## orthorhombic V$_{2}$Pd$_{3}$Pt$_{3}$ in Fmmm
r2SCAN meta-GGA results
energy of formation: -0.42 eV/atom

## trigonal Cu$_{2}$HfP$_{2}$ in P$\bar{3}$m1
r2SCAN meta-GGA results
lowest optical phonon at the zone centre (negative if imaginary): 110.0 cm⁻¹

## HgZn3S2Se2 in Pmm2
PET-MAD-S 1.6 (machine-learned potential) results
bulk modulus: 63 GPa

## Ag2SrO2 in P-3m1
MACE-MPA-0 (machine-learned potential) results
remark: without LO-TO splitting
top optical phonon: 334 cm-1

## trigonal TaW$_{2}$CN$_{2}$ in P3m1
WC results
remark: doubtful: it includes the strain energy of another functional's geometry
energy of formation: -0.55 eV/atom

## rhombohedral BeHg$_{3}$Te$_{3}$S in R3m
DFT-LDA results
remark: doubtful: it includes the strain energy of another functional's geometry
energy of formation: -0.20 eV/atom

## trigonal Al$_{9}$Ga$_{3}$N$_{2}$ in P$\bar{3}$m1
HSE06 hybrid DFT results
theoretical band gap: 0.00 eV

## Sr4Hf3O10 in I4/mmm, +1% biaxial strain in the (110) plane
MACE-MPA-0 (machine-learned potential) results
energy relative to the unstrained cell: 2.434 meV/atom
mean in-plane stress, positive in tension: 2.609 GPa

## NiFe in P4/nmm
DFT (PBEsol) results
density: 8.875 g/cm³
mean distance to the nearest neighbour: 2.442 Å
lattice constant a: 2.442 Å
lattice constant c: 7.185 Å
mean distance from the Ni site to its 8 nearest neighbours: 2.456 Å
experimental value: NiFe (tetrataenite, P4/mmm): density 8.275 g/cm³ (calculated from cell)

## Fe4CoIn2 in R-3m, -1.5% uniaxial strain along [0001]
PET-OMat-S (machine-learned potential) results
energy relative to the unstrained cell: 1.899 meV/atom
uniaxial stress, positive in tension: -2.993 GPa

## trigonal Ba$_{3}$Mn$_{2}$FeO$_{9}$ in P3m1, under biaxial strain of +0.75% in the (0001) plane
DFT (PBEsol) results
density of states within about 0.4 eV of the Fermi level: 0.419 states/eV per atom
spin polarisation near the Fermi level: 32.71 %
largest spin moment on one atom: 3.096 μB
energy relative to the unstrained cell: 1.231 meV/atom
mean in-plane stress, positive in tension: 2.446 GPa

## orthorhombic MoW$_{3}$S$_{8}$ in Imm2, uniaxially strained by -1.5% along [100], zero transverse strain
r2SCAN+D3(BJ) results
hole mass (harmonic mean over directions): 0.691 m_e
energy relative to the unstrained cell: 3.442 meV/atom
uniaxial stress, positive in tension: -4.008 GPa